| crystal | symmetry | case | theory | remark | result | expt. |
|---|---|---|---|---|---|---|
| GePbSiSn | Pmm2 | 1/1 SL | SevenNet-0 (machine-learned potential) | - | formation energy 0.3 eV per atom | - |
| WS2 | P63/mmc | - | GW (G₀W₀@LDA) | - | calculated electronic band gap 1.3 eV | band gap 1.35 eV (layer-type) |
| Co2Ge2NiPtSi2 | P4mm | 2/2 SL | PBEsol | - | mass per unit volume 9.404 g cm⁻³; nearest-neighbor distance averaged over all atoms 2.365 Å; a-axis lattice constant 3.214 Å; lattice constant c 19.59 Å; mean Ni–neighbor distance (6 nearest neighbors) 2.388 Å; mean Pt–neighbor distance (6 nearest neighbors) 2.492 Å | - |
| GaTe | - | two-dimensional structure, 180°-twisted bilayer, Te-on-Ga stacking | PBE+D3(BJ) | - | a-axis lattice constant 4.076 Å; nearest-neighbor distance averaged over all atoms 2.562 Å; z_max − z_min of the atomic positions 13.38 Å; interlayer separation d (center to center) 8.365 Å | - |
| Sb2SnTe4 | - | two-dimensional structure, bilayer, 180° twist, Te on top of Te | rVV10 | - | calculated electronic band gap 0.5 eV | - |
| Cd2MgO4Zn | Pm | 2/2 SL | PBE | - | directionally averaged hole effective mass (harmonic mean) 0.422 m₀ | - |
| AgCl2Na | P4/mmm | 1/1 SL | BLYP | - | conduction-band effective mass 0.32 m₀ | - |
| NbP | I4_1md | - | PBE | doubtful: it includes the strain energy of another functional's geometry | formation energy -1.0 eV per atom | - |